Calculated properties

Calculations on Cd₆YLa [#123] (1/1 superlattice) with hybrid DFT (HSE06) yield a calculated band gap of 0.00 eV.
With DFT (r2SCAN), we obtain for PtPdB [#10] (2/2 superlattice) a calculated band gap of 0.00 eV.
Calculations on YSe₂ [#71] with WC yield a calculated band gap of 0.00 eV.
With PBEsol+D3(BJ), we obtain for Rb2AgP [Cmcm] a calculated band gap of 1.11 eV.
Calculations on Zn₂NaCsP₂ [#99] with hybrid DFT (HSE06) yield a calculated band gap of 1.19 eV.
Calculations on YAsTe [#62] with DFT (r2SCAN) yield a calculated band gap of 0.00 eV.
With revTPSS, we obtain for RuC₂ [#59] a calculated band gap of 0.00 eV.
Calculations on Mg₂Mo₂TiZrC₂ [#156] (2/2 superlattice) with AM05 yield a calculated band gap of 0.00 eV.